Relaxed structures from a DFT study of Ge on Ga's site at the Ga core of the 30° Shockley partial in GaAs (F-43m)

They can include metastable forms and reference structures, such as a clean host or a free molecule. Learned potentials proposed many of the starting structures, and made any amorphous part.

The defect in the perfect supercell (As288Ga287Ge, charge -1), relaxed in r2SCAN:
576
Lattice="20.8284 -19.6372 0 20.8284 19.6372 0 0 0 16.0337" pbc="T T T"
As 20.827 -17.185 -0.002
Ga 23.14 -16.367 -0.001
As 16.201 -13.906 -0.001
As 23.139 -13.913 -0.001
Ga 18.515 -13.09 -0.001
Ga 25.453 -13.095 -0.002
As 11.571 -10.635 -0.001
As 18.514 -10.636 -0.001
As 25.452 -10.643 -0.001
Ga 13.885 -9.817 -0.001
Ga 20.828 -9.819 -0.001
Ga 27.766 -9.822 -0.001
As 13.885 -7.363 -0.001
As 20.826 -7.365 -0.001
As 27.721 -7.371 0.019
Ga 16.199 -6.545 -0.001
Ga 23.141 -6.547 -0.001
As 16.2 -4.091 -0.002
As 23.144 -4.092 -0.001
Ga 11.571 -3.27 -0.001
Ga 18.515 -3.273 -0.002
Ga 25.461 -3.277 -0.001
As 11.572 -0.816 -0.002
As 25.46 -0.821 -0.001
As 32.389 -0.767 0.018
Ga 6.941 0.001 -0.002
Ga 27.777 -0.002 -0.001
Ga 34.715 0.006 -0.001
As 27.773 2.454 -0.001
As 34.718 2.461 -0.001
Ga 30.086 3.276 -0.002
Ga 37.03 3.277 -0.002
Ga 32.4 6.547 -0.001
As 13.957 12.222 0.045
Ga 19.67 -16.366 2.003
As 19.67 -13.911 2.003
As 26.614 -13.91 2.003
Ga 15.043 -13.09 2.003
Ga 21.984 -13.093 2.003
As 15.042 -10.635 2.003
As 21.983 -10.639 2.004
As 28.929 -10.638 2.002
Ga 10.414 -9.817 2.003
Ga 17.357 -9.818 2.003
Ga 24.298 -9.821 2.004
Ga 31.244 -9.813 2.006
As 10.414 -7.362 2.002
As 17.355 -7.364 2.003
As 24.281 -7.367 2.012
As 31.246 -7.365 1.999
Ga 33.595 -6.573 2.038
Ga 12.728 -6.544 2.003
Ga 19.67 -6.546 2.003
Ga 26.59 -6.548 2.019
As 5.786 -4.09 2.002
As 12.729 -4.09 2.003
As 19.672 -4.092 2.003
As 26.613 -4.093 2.007
As 33.558 -4.094 1.998
Ga 8.099 -3.271 2.002
Ga 15.043 -3.271 2.002
Ga 21.988 -3.275 2.003
Ga 28.933 -3.276 1.995
Ga 35.865 -3.277 2.006
As 1.157 -0.819 2.003
As 8.1 -0.817 2.003
As 15.044 -0.818 2.002
As 21.988 -0.82 2.003
As 28.929 -0.817 2.007
As 35.871 -0.819 2.002
Ga 3.47 0 2.003
Ga 10.414 0.003 2.003
Ga 17.359 0.001 2.002
Ga 24.304 -0.002 2.003
Ga 31.236 0.024 2.019
Ga 38.184 -0.003 2.002
As 3.471 2.454 2.003
As 10.415 2.456 2.003
As 17.359 2.454 2.001
As 24.302 2.453 2.002
As 31.238 2.474 2.012
As 38.185 2.453 2.003
Ga 5.785 3.273 2.003
Ga 12.73 3.276 2.002
Ga 19.673 3.273 2.002
Ga 26.616 3.272 2.003
Ga 33.558 3.275 2.004
As 12.731 5.727 2.001
As 19.673 5.726 2
As 26.615 5.728 2.002
As 33.557 5.73 2.004
Ga 8.102 6.547 2.002
Ga 15.049 6.542 2.007
Ga 21.986 6.546 2.001
Ga 28.928 6.548 2.003
As 15.046 8.991 2.003
As 21.987 9 2
As 28.928 9.003 2.002
Ga 17.358 9.818 1.999
Ga 24.3 9.819 2.002
As 17.366 12.273 2.003
As 24.301 12.273 2
Ga 19.676 13.087 2.007
Ga 26.613 13.093 2.001
As 19.672 15.544 2.001
Ga 21.983 16.362 2.002
As 20.828 -17.184 4.007
Ga 23.142 -16.365 4.007
As 16.199 -13.911 4.007
As 23.143 -13.91 4.007
Ga 18.512 -13.093 4.007
Ga 25.458 -13.091 4.007
As 11.571 -10.634 4.007
As 18.512 -10.638 4.008
As 25.458 -10.637 4.008
Ga 13.885 -9.817 4.007
Ga 20.827 -9.82 4.008
Ga 27.774 -9.817 4.007
As 13.884 -7.363 4.007
As 20.82 -7.366 4.011
As 27.77 -7.363 4.011
Ga 30.093 -6.556 4.003
Ga 9.257 -6.544 4.006
Ga 16.198 -6.545 4.007
Ga 23.133 -6.547 4.015
As 9.257 -4.089 4.007
As 16.2 -4.091 4.007
As 23.142 -4.092 4.009
As 30.091 -4.096 4.001
As 37.03 -4.096 4.007
Ga 4.627 -3.272 4.007
Ga 11.571 -3.271 4.007
Ga 18.515 -3.273 4.007
Ga 25.459 -3.275 4.009
Ga 32.411 -3.278 4.002
As 4.629 -0.818 4.007
As 11.572 -0.817 4.007
As 18.516 -0.82 4.006
As 25.457 -0.819 4.009
As 32.398 -0.818 4.011
As 39.341 -0.821 4.007
Ga 6.943 0.002 4.007
Ga 13.887 0.002 4.007
Ga 20.831 -0.001 4.006
Ga 27.773 -0.001 4.009
Ga 34.713 -0.004 4.007
As 6.944 2.456 4.007
As 13.887 2.454 4.006
As 20.831 2.453 4.006
As 27.771 2.455 4.009
As 34.713 2.453 4.008
Ga 9.258 3.276 4.007
Ga 16.204 3.269 4.007
Ga 23.145 3.272 4.006
Ga 30.083 3.283 4.015
Ga 37.027 3.271 4.007
As 9.26 5.729 4.007
As 16.206 5.72 4.009
As 23.145 5.726 4.005
As 30.083 5.736 4.011
Ga 11.577 6.548 4.006
Ga 18.517 6.545 4.006
Ga 25.458 6.546 4.006
Ga 32.399 6.548 4.008
As 11.577 8.999 4.007
As 18.517 8.998 4.004
As 25.459 9.001 4.005
Ga 13.894 9.815 4.012
Ga 20.83 9.816 4.006
Ga 27.771 9.821 4.006
As 20.837 12.271 4.009
As 27.772 12.275 4.006
Ga 16.206 13.084 4.012
Ga 23.147 13.09 4.007
As 23.144 15.546 4.006
Ga 18.514 16.359 4.006
Ga 20.826 19.634 4.007
As 13.896 12.265 4.06
Ga 19.669 -16.367 6.011
As 19.67 -13.911 6.011
As 26.616 -13.908 6.011
Ga 15.041 -13.092 6.011
Ga 21.985 -13.092 6.012
As 15.041 -10.637 6.011
As 21.985 -10.638 6.012
As 28.933 -10.634 6.012
Ga 10.414 -9.816 6.011
Ga 17.355 -9.819 6.012
Ga 24.301 -9.819 6.012
As 10.414 -7.362 6.011
As 17.352 -7.365 6.012
As 24.3 -7.364 6.014
As 31.247 -7.364 6.012
Ga 12.727 -6.544 6.011
Ga 19.665 -6.547 6.013
Ga 26.619 -6.548 6.017
As 5.787 -4.09 6.011
As 12.728 -4.09 6.011
As 19.671 -4.092 6.012
As 26.618 -4.093 6.012
As 33.558 -4.096 6.012
Ga 8.1 -3.271 6.011
Ga 15.043 -3.272 6.011
Ga 21.986 -3.274 6.012
Ga 28.938 -3.28 6.008
Ga 35.873 -3.283 6.015
As 1.157 -0.819 6.011
As 8.101 -0.816 6.011
As 15.044 -0.819 6.011
As 21.986 -0.819 6.012
As 28.93 -0.822 6.012
As 35.87 -0.824 6.012
Ga 3.47 0 6.011
Ga 10.415 0.003 6.011
Ga 17.36 -0.002 6.011
Ga 24.301 -0.001 6.012
Ga 31.246 -0.004 6.017
Ga 38.182 -0.005 6.012
As 3.472 2.455 6.011
As 10.416 2.456 6.011
As 17.361 2.45 6.011
As 24.3 2.454 6.011
As 31.242 2.454 6.013
As 38.184 2.452 6.011
Ga 5.786 3.275 6.011
Ga 12.731 3.275 6.011
Ga 19.674 3.271 6.01
Ga 26.615 3.273 6.012
Ga 33.556 3.271 6.012
As 12.732 5.727 6.011
As 19.675 5.724 6.01
As 26.614 5.728 6.011
As 33.556 5.728 6.012
Ga 8.103 6.55 6.012
Ga 15.049 6.542 6.013
Ga 21.988 6.544 6.01
Ga 28.926 6.552 6.013
As 15.049 8.992 6.011
As 21.989 8.998 6.01
As 28.927 9.006 6.012
Ga 10.424 9.819 6.015
Ga 17.361 9.816 6.01
Ga 24.301 9.818 6.01
As 17.367 12.27 6.012
As 24.305 12.273 6.011
Ga 19.677 13.087 6.013
Ga 26.616 13.093 6.011
As 19.673 15.543 6.011
Ga 21.984 16.362 6.011
Ga 33.567 -6.553 6.05
As 20.827 -17.184 8.016
Ga 23.141 -16.365 8.016
As 16.199 -13.911 8.015
As 23.143 -13.91 8.016
Ga 18.513 -13.093 8.015
Ga 25.458 -13.09 8.016
As 11.57 -10.635 8.016
As 18.513 -10.638 8.015
As 25.459 -10.636 8.016
Ga 13.884 -9.818 8.015
Ga 20.827 -9.82 8.016
Ga 27.776 -9.817 8.018
As 13.883 -7.363 8.016
As 20.824 -7.365 8.015
As 27.778 -7.363 8.021
Ga 30.102 -6.552 8.023
Ga 9.257 -6.543 8.016
Ga 16.197 -6.545 8.016
Ga 23.139 -6.547 8.015
As 9.258 -4.089 8.015
As 16.199 -4.091 8.016
As 23.144 -4.092 8.015
As 30.09 -4.095 8.015
As 37.027 -4.099 8.02
Ga 4.628 -3.272 8.015
Ga 11.571 -3.27 8.016
Ga 18.515 -3.274 8.016
Ga 25.461 -3.275 8.016
Ga 32.411 -3.287 8.023
As 4.629 -0.817 8.015
As 11.572 -0.817 8.016
As 18.516 -0.821 8.016
As 25.458 -0.819 8.016
As 32.4 -0.825 8.021
As 39.341 -0.823 8.016
Ga 6.942 0.002 8.015
Ga 13.887 0.001 8.015
Ga 20.83 -0.001 8.016
Ga 27.774 -0.003 8.016
Ga 34.713 -0.006 8.018
As 6.944 2.457 8.016
As 13.889 2.453 8.014
As 20.83 2.453 8.015
As 27.772 2.454 8.015
As 34.713 2.452 8.016
Ga 9.259 3.278 8.016
Ga 16.204 3.272 8.015
Ga 23.144 3.272 8.016
Ga 30.085 3.276 8.015
Ga 37.026 3.27 8.016
As 9.261 5.731 8.016
As 16.204 5.723 8.017
As 23.145 5.726 8.015
As 30.084 5.731 8.015
Ga 18.517 6.545 8.013
Ga 25.457 6.546 8.015
Ga 32.399 6.547 8.016
Ga 11.577 6.553 8.016
As 11.579 9.004 8.02
As 18.52 8.996 8.013
As 25.458 9.001 8.015
Ga 13.9 9.82 8.018
Ga 20.83 9.817 8.013
Ga 27.77 9.822 8.016
As 13.89 12.27 8.045
As 20.833 12.271 8.017
As 27.773 12.276 8.016
Ga 16.203 13.077 8.019
Ga 23.144 13.09 8.015
As 23.145 15.545 8.014
Ga 18.509 16.357 8.016
Ga 20.825 19.634 8.016
Ga 19.669 -16.367 10.02
As 19.67 -13.911 10.019
As 26.616 -13.909 10.02
Ga 15.042 -13.091 10.019
Ga 21.984 -13.093 10.02
As 15.042 -10.636 10.02
As 21.985 -10.638 10.02
As 28.933 -10.635 10.02
Ga 10.413 -9.817 10.02
Ga 17.356 -9.819 10.019
Ga 24.3 -9.82 10.02
As 10.414 -7.362 10.02
As 17.355 -7.364 10.019
As 24.293 -7.366 10.018
As 31.281 -7.36 10.008
Ga 12.727 -6.544 10.02
Ga 19.669 -6.546 10.019
Ga 26.608 -6.549 10.02
As 5.786 -4.089 10.02
As 12.728 -4.09 10.02
As 19.672 -4.092 10.02
As 26.616 -4.093 10.019
As 33.565 -4.129 10.009
Ga 8.099 -3.271 10.02
Ga 15.043 -3.272 10.02
Ga 21.987 -3.274 10.02
Ga 28.935 -3.278 10.021
Ga 35.866 -3.282 10.03
As 1.156 -0.82 10.02
As 8.101 -0.816 10.02
As 15.044 -0.818 10.02
As 21.987 -0.82 10.02
As 28.93 -0.82 10.019
As 35.87 -0.824 10.02
Ga 3.469 0 10.02
Ga 10.415 0.004 10.02
Ga 17.359 -0.001 10.02
Ga 24.303 -0.002 10.021
Ga 31.243 0.006 10.02
Ga 38.182 -0.005 10.022
As 3.471 2.454 10.02
As 10.416 2.457 10.02
As 17.36 2.451 10.019
As 24.301 2.453 10.02
As 31.241 2.461 10.017
As 38.184 2.452 10.02
Ga 5.786 3.275 10.02
Ga 12.732 3.276 10.018
Ga 19.673 3.273 10.02
Ga 26.616 3.272 10.019
Ga 33.557 3.272 10.02
As 12.734 5.726 10.017
As 19.673 5.726 10.019
As 26.615 5.728 10.019
As 33.556 5.728 10.02
Ga 8.103 6.55 10.022
Ga 21.986 6.546 10.019
Ga 28.927 6.549 10.019
Ga 15.047 6.556 10.019
As 15.044 9.003 10.025
As 21.987 8.999 10.019
As 28.928 9.003 10.019
Ga 10.421 9.826 10.03
Ga 17.353 9.821 10.011
Ga 24.299 9.819 10.019
As 17.355 12.271 10.025
As 24.303 12.273 10.019
Ga 19.662 13.085 10.019
Ga 26.614 13.093 10.019
As 19.674 15.541 10.017
Ga 21.984 16.361 10.018
Ga 33.644 -6.607 10.126
As 20.827 -17.185 12.024
Ga 23.14 -16.366 12.024
As 16.199 -13.909 12.023
As 23.142 -13.911 12.024
Ga 18.513 -13.092 12.023
Ga 25.456 -13.091 12.023
As 11.571 -10.635 12.024
As 18.513 -10.637 12.024
As 25.458 -10.637 12.024
Ga 13.885 -9.817 12.024
Ga 20.827 -9.82 12.024
Ga 27.775 -9.818 12.024
As 13.885 -7.363 12.024
As 20.824 -7.365 12.023
As 27.765 -7.363 12.02
Ga 30.085 -6.55 11.982
Ga 9.256 -6.544 12.024
Ga 16.199 -6.545 12.024
Ga 23.138 -6.548 12.022
As 9.257 -4.089 12.024
As 16.2 -4.091 12.024
As 23.143 -4.093 12.023
As 30.087 -4.093 12.024
As 37.037 -4.129 12.01
Ga 4.626 -3.272 12.024
Ga 11.571 -3.27 12.024
Ga 18.515 -3.273 12.024
Ga 25.46 -3.276 12.024
Ga 32.404 -3.272 11.983
As 4.628 -0.818 12.024
As 11.572 -0.817 12.024
As 18.516 -0.819 12.024
As 25.459 -0.82 12.024
As 32.396 -0.814 12.02
As 39.339 -0.826 12.025
Ga 6.942 0.002 12.024
Ga 13.887 0.003 12.024
Ga 20.831 0 12.024
Ga 27.776 -0.002 12.024
Ga 34.714 -0.005 12.024
As 6.944 2.456 12.024
As 13.887 2.455 12.024
As 20.83 2.454 12.024
As 27.772 2.455 12.023
As 34.714 2.453 12.024
Ga 9.259 3.28 12.024
Ga 16.203 3.274 12.022
Ga 23.145 3.272 12.024
Ga 30.085 3.278 12.022
Ga 37.027 3.272 12.023
As 9.263 5.732 12.025
As 16.203 5.724 12.02
As 23.144 5.727 12.024
As 30.085 5.732 12.023
Ga 25.457 6.546 12.024
Ga 32.4 6.547 12.024
Ga 11.582 6.559 12.018
Ga 18.514 6.551 12.022
As 11.61 9.004 12.01
As 18.511 9.003 12.021
As 25.457 9.001 12.024
Ga 20.823 9.817 12.022
Ga 27.77 9.821 12.024
Ga 13.905 9.95 11.997
As 20.832 12.272 12.02
As 27.771 12.275 12.024
Ga 16.082 13.029 11.997
Ga 23.142 13.09 12.021
As 23.142 15.545 12.023
Ga 18.505 16.35 12.018
Ga 20.822 19.632 12.024
As 13.769 12.355 12.248
Ga 19.672 -16.363 14.028
As 19.671 -13.908 14.028
As 26.61 -13.915 14.028
Ga 15.042 -13.091 14.028
Ga 21.985 -13.091 14.028
As 15.042 -10.636 14.028
As 21.984 -10.637 14.028
As 28.926 -10.644 14.029
Ga 10.414 -9.817 14.028
Ga 17.357 -9.818 14.028
Ga 24.299 -9.82 14.028
As 10.414 -7.362 14.028
As 17.355 -7.364 14.028
As 24.293 -7.365 14.025
As 31.168 -7.414 13.992
Ga 12.728 -6.544 14.028
Ga 19.67 -6.546 14.028
Ga 26.608 -6.55 14.029
As 5.785 -4.09 14.028
As 12.729 -4.089 14.028
As 19.672 -4.092 14.028
As 26.615 -4.094 14.027
As 33.578 -4.006 13.993
Ga 8.099 -3.271 14.028
Ga 15.043 -3.271 14.028
Ga 21.988 -3.274 14.028
Ga 28.933 -3.276 14.036
Ga 35.907 -3.273 14.005
As 1.155 -0.821 14.027
As 8.1 -0.817 14.028
As 15.044 -0.817 14.028
As 21.988 -0.82 14.028
As 28.931 -0.818 14.027
As 35.877 -0.815 14.029
Ga 3.467 -0.002 14.028
Ga 10.414 0.004 14.028
Ga 17.359 0.001 14.028
Ga 24.304 -0.002 14.029
Ga 31.244 0.007 14.028
Ga 38.185 0.004 14.028
As 3.469 2.452 14.028
As 10.416 2.457 14.028
As 17.358 2.454 14.027
As 24.302 2.453 14.028
As 31.241 2.462 14.025
As 38.188 2.459 14.028
Ga 5.783 3.27 14.028
Ga 12.73 3.279 14.027
Ga 19.672 3.274 14.027
Ga 26.616 3.272 14.028
Ga 33.557 3.274 14.028
As 12.732 5.73 14.025
As 19.672 5.728 14.026
As 26.615 5.728 14.028
As 33.557 5.73 14.028
Ga 8.095 6.543 14.028
Ga 21.985 6.546 14.028
Ga 28.928 6.548 14.028
Ga 15.046 6.557 14.018
As 15.039 9.001 13.989
As 21.985 9 14.026
As 28.928 9.003 14.028
Ga 10.426 9.784 14.004
Ga 17.348 9.824 14.029
Ga 24.297 9.819 14.027
As 17.355 12.276 13.989
As 24.3 12.273 14.027
Ga 19.661 13.085 14.018
Ga 26.612 13.092 14.028
As 19.669 15.542 14.025
Ga 21.98 16.36 14.027
Ge 32.899 -6.083 15.173
Ga 30.038 -6.573 16.02
Ga 9.256 -6.544 16.032
As 9.257 -4.089 16.032
As 30.09 -4.094 16.031
As 37.028 -4.094 16.031
Ga 4.626 -3.273 16.032
Ga 32.41 -3.218 16.019
As 4.628 -0.818 16.032
As 18.516 -0.819 16.032
As 39.342 -0.821 16.031
Ga 13.887 0.003 16.032
Ga 20.831 -0.001 16.032
As 6.943 2.455 16.032
As 13.887 2.456 16.031
As 20.83 2.453 16.031
Ga 9.258 3.276 16.032
Ga 16.201 3.278 16.031
Ga 23.145 3.272 16.032
As 9.259 5.728 16.031
As 16.199 5.73 16.028
As 23.144 5.727 16.031
As 30.085 5.731 16.032
Ga 18.513 6.548 16.031
Ga 25.457 6.546 16.032
Ga 11.575 6.551 16.029
As 11.573 9.001 16.031
As 18.515 9 16.028
As 25.457 9.001 16.031
Ga 13.904 9.782 16.01
Ga 20.826 9.819 16.031
Ga 27.77 9.82 16.032
As 20.825 12.274 16.028
As 27.771 12.275 16.031
Ga 16.24 13.086 16.01
Ga 23.137 13.09 16.03
As 23.142 15.545 16.031
Ga 18.51 16.358 16.029
Ga 20.825 19.634 16.032
